Simulation summary

HSE gives the fluorine–hydrogen complex (F_O–Hᵢ) in alpha-quartz O₂Si [P3₂21, no. 154] (charge +1, spin 1/2, about C1 symmetry, nucleus: H with 1 Si at 1.98 Å and 2 O at 2.25 to 2.27 Å, part of the defect and with the most spin) (remark: this charge is never the stable one) an isotropic component of the ¹H hyperfine tensor of 1351 MHz, an electron–nuclear dipolar coupling A_dip of ¹H (A∥ = A_iso + 2A_dip) of 7.24 MHz, a local spin population from Voronoi analysis of 0.756 electrons, a PAW-sphere s spin population of the atom of 0.361 electrons and a net p-electron spin within the atom's projector augmented-wave sphere of 0.001 electrons.

PBEsol on HSE06 geometries gives the magnesium–hydrogen complex (Mg_Ga–Hᵢ) in monoclinic Ga₂O₃ (charge +1, spin 1/2, on the Ga site with 6 O at a mean 2.00 Å, about C1 symmetry, nucleus: H with 1 O at 0.98 Å, part of the defect, 3.62 Å from the atom with the most spin) an isotropic component of the ¹H hyperfine tensor of 0.04 MHz, an electron–nuclear dipolar coupling A_dip of ¹H (A∥ = A_iso + 2A_dip) of 0.92 MHz and a local spin population from Voronoi analysis of 0.000 electrons.

DD-PBE0 on HSE06 geometries gives the hydrogen–hydrogen complex (Hᵢ–Hᵢ) in sapphire (Al₂O₃) (charge -1, spin 1/2, about C1 symmetry, nucleus: H with 2 Al at 1.91 to 1.94 Å and 6 O at 2.01 to 2.05 Å, part of the defect and with the most spin) (remark: this charge is never the stable one) an isotropic component of the ¹H hyperfine tensor of 1434 MHz, an electron–nuclear dipolar coupling A_dip of ¹H (A∥ = A_iso + 2A_dip) of 8.34 MHz and a local spin population from Voronoi analysis of 0.665 electrons.

HSE gives the boron–hydrogen complex (B_Si–Hᵢ) in sinoite (N₂OSi₂) (charge +1, spin 1/2, about C1 symmetry, nucleus: H with 1 N at 1.03 Å, part of the defect, 3.07 Å from the atom with the most spin) an isotropic component of the ¹H hyperfine tensor of 0.21 MHz, an electron–nuclear dipolar coupling A_dip of ¹H (A∥ = A_iso + 2A_dip) of 1.89 MHz and a local spin population from Voronoi analysis of 0.000 electrons.

HSE predicts that the iron–hydrogen complex (Feᵢ–Hᵢ) in Si (charge +2, spin 3/2, about Cs symmetry, nucleus: H with 2 Si at 1.59 to 1.60 Å, part of the defect, 3.39 Å from the atom with the most spin) has an isotropic component of the ¹H hyperfine tensor of -0.59 MHz, an electron–nuclear dipolar coupling A_dip of ¹H (A∥ = A_iso + 2A_dip) of 1.68 MHz and a local spin population from Voronoi analysis of 0.004 electrons.

PBEsol on HSE06 geometries gives the titanium–hydrogen complex (Ti_Hf–Hᵢ) in monoclinic HfO₂ [P2₁/c, no. 14] (charge 0, spin 1/2, about C1 symmetry, nucleus: H with 1 O at 0.99 Å and 1 Ti at 2.20 Å, part of the defect, 2.2 Å from the atom with the most spin) an isotropic component of the ¹H hyperfine tensor of 5.75 MHz, an electron–nuclear dipolar coupling A_dip of ¹H (A∥ = A_iso + 2A_dip) of 7.02 MHz and a local spin population from Voronoi analysis of 0.015 electrons.

PBEsol on HSE06 geometries gives a vacancy of O next to interstitial H in HfZrO4 [Pc] (polar orthorhombic phase, Hf and Zr in alternate (001) planes, charge -2, spin 1/2, on the O site with 1 Hf and 2 Zr at a mean 2.11 Å, about C1 symmetry, nucleus: H with 2 Zr at 1.99 to 2.10 Å and 1 Hf at 2.02 Å, part of the defect, 1.99 Å from the atom with the most spin) an isotropic component of the ¹H hyperfine tensor of -17.5 MHz, an electron–nuclear dipolar coupling A_dip of ¹H (A∥ = A_iso + 2A_dip) of 7.90 MHz and a local spin population from Voronoi analysis of 0.109 electrons.

DD-PBE0 on HSE06 geometries predicts that the hydrogen–hydrogen complex (Hᵢ–Hᵢ) in 4H-CSi (4H polytype, charge -1, spin 1/2, about C1 symmetry, nucleus: H with 3 Si at 1.90 to 1.97 Å and 3 C at 2.00 to 2.12 Å, part of the defect and with the most spin) (remark: this charge is never the stable one) has an isotropic component of the ¹H hyperfine tensor of 955 MHz, an electron–nuclear dipolar coupling A_dip of ¹H (A∥ = A_iso + 2A_dip) of -0.74 MHz and a local spin population from Voronoi analysis of 0.440 electrons.

r2SCAN on HSE06 geometries gives interstitial F next to interstitial H in monoclinic ZrO2 [P21/c] (charge +1, spin 1/2, about C1 symmetry, nucleus: H with 1 O at 0.97 Å and 1 Zr at 2.42 Å, part of the defect, 4.41 Å from the atom with the most spin) an isotropic component of the ¹H hyperfine tensor of 0.11 MHz, an electron–nuclear dipolar coupling A_dip of ¹H (A∥ = A_iso + 2A_dip) of 0.80 MHz and a local spin population from Voronoi analysis of 0.000 electrons.

PBEsol on HSE06 geometries predicts that the silicon–hydrogen complex (Si_N–Hᵢ) in β-N₄Si₃ (charge -1, spin 1/2, on the N site with 3 Si at a mean 1.74 Å, about C1 symmetry, nucleus: H with 1 Si at 1.57 Å, part of the defect, 1.57 Å from the atom with the most spin) (remark: this charge is never the stable one) has an isotropic component of the ¹H hyperfine tensor of 312 MHz, an electron–nuclear dipolar coupling A_dip of ¹H (A∥ = A_iso + 2A_dip) of 1.40 MHz and a local spin population from Voronoi analysis of 0.202 electrons.

r2SCAN on HSE06 geometries predicts that interstitial hydrogen (Hᵢ) in C-type O₃Y₂ (charge 0, spin 1/2, about C3 symmetry, nucleus: H with 6 O at 2.43 to 2.51 Å and 4 Y at 2.44 to 2.48 Å, part of the defect and with the most spin) (remark: this charge is never the stable one) has an isotropic component of the ¹H hyperfine tensor of 1104 MHz, an electron–nuclear dipolar coupling A_dip of ¹H (A∥ = A_iso + 2A_dip) of 0.85 MHz and a local spin population from Voronoi analysis of 0.584 electrons.

r2SCAN on HSE06 geometries predicts that a vacancy of In next to interstitial H in InGaZnO4 [P2/m] (Ga and Zn ordered in rows, charge -1, spin 1/2, on the In site with 6 O at a mean 2.19 Å, about Cs symmetry, nucleus: H with 1 O at 0.97 Å, part of the defect, 3.57 Å from the atom with the most spin) has an isotropic component of the ¹H hyperfine tensor of 0.05 MHz, an electron–nuclear dipolar coupling A_dip of ¹H (A∥ = A_iso + 2A_dip) of 1.47 MHz and a local spin population from Voronoi analysis of -0.001 electrons.

r2SCAN on HSE06 geometries predicts that the vacancy–hydrogen complex (V_Zn–Hᵢ) in OZn (charge +1, spin 1, about Cs symmetry, nucleus: H with 1 O at 0.98 Å, part of the defect, 2.81 Å from the atom with the most spin) has an isotropic component of the ¹H hyperfine tensor of -0.08 MHz, an electron–nuclear dipolar coupling A_dip of ¹H (A∥ = A_iso + 2A_dip) of -0.64 MHz and a local spin population from Voronoi analysis of -0.002 electrons.

DD-PBE0 on HSE06 geometries predicts that the vacancy–hydrogen complex (V_N–Hᵢ) in AlN (charge -1, spin 1/2, about C1 symmetry, nucleus: H with 2 Al at 1.64 to 1.65 Å, part of the defect, 3.28 Å from the atom with the most spin) has an isotropic component of the ¹H hyperfine tensor of -3.63 MHz, an electron–nuclear dipolar coupling A_dip of ¹H (A∥ = A_iso + 2A_dip) of -2.94 MHz and a local spin population from Voronoi analysis of 0.036 electrons.

DD-PBE0 on HSE06 geometries predicts that the hydrogen–oxygen complex (Hᵢ–Oᵢ) in zinc-blende GeSi (an ordered alloy, charge 0, spin 1/2, about Cs symmetry, nucleus: H with 1 Si at 1.52 Å, part of the defect, 4.59 Å from the atom with the most spin) (remark: this charge is never the stable one) has an isotropic component of the ¹H hyperfine tensor of 0.09 MHz, an electron–nuclear dipolar coupling A_dip of ¹H (A∥ = A_iso + 2A_dip) of 0.51 MHz and a local spin population from Voronoi analysis of 0.005 electrons.

HSE predicts that the hydrogen–hydrogen complex (Hᵢ–Hᵢ) in MgO (charge -1, spin 1/2, about D2h symmetry, nucleus: H with 1 H at 1.21 Å and 4 Mg at 1.76 to 2.04 Å, part of the defect and with the most spin, mean of 2 alike) (remark: this charge is never the stable one) has an isotropic component of the ¹H hyperfine tensor of 609 MHz, an electron–nuclear dipolar coupling A_dip of ¹H (A∥ = A_iso + 2A_dip) of 3.10 MHz, a local spin population from Voronoi analysis of 0.332 electrons, a PAW-sphere s spin population of the atom of 0.154 electrons and a net p-electron spin within the atom's projector augmented-wave sphere of 0.004 electrons.

PBEsol on HSE06 geometries gives the fluorine–hydrogen complex (Fᵢ–Hᵢ) in GaN (charge +1, spin 1/2, about C1 symmetry, nucleus: H with 1 N at 1.02 Å, part of the defect, 1.02 Å from the atom with the most spin) (remark: a lower, rearranged state exists) an isotropic component of the ¹H hyperfine tensor of -38.8 MHz, an electron–nuclear dipolar coupling A_dip of ¹H (A∥ = A_iso + 2A_dip) of 24.5 MHz and a local spin population from Voronoi analysis of 0.045 electrons.

HSE gives a vacancy of N next to interstitial H in h-BN [P63/mmc] (at the measured lattice, charge -1, spin 1/2, about Cs symmetry, nucleus: H with 1 B at 1.17 Å, part of the defect, 2.28 Å from the atom with the most spin) an isotropic component of the ¹H hyperfine tensor of 1.31 MHz, an electron–nuclear dipolar coupling A_dip of ¹H (A∥ = A_iso + 2A_dip) of 3.93 MHz, a local spin population from Voronoi analysis of 0.040 electrons and a net p-electron spin within the atom's projector augmented-wave sphere of 0.002 electrons.

PBEsol on HSE06 geometries gives the carbon–hydrogen complex (Cᵢ–Hᵢ) in cubic diamond (C) (charge 0, spin 1/2, about Cs symmetry, nucleus: H with 1 C at 1.01 Å, part of the defect, 1.8 Å from the atom with the most spin) an isotropic component of the ¹H hyperfine tensor of 1.82 MHz, an electron–nuclear dipolar coupling A_dip of ¹H (A∥ = A_iso + 2A_dip) of 5.66 MHz and a local spin population from Voronoi analysis of 0.002 electrons.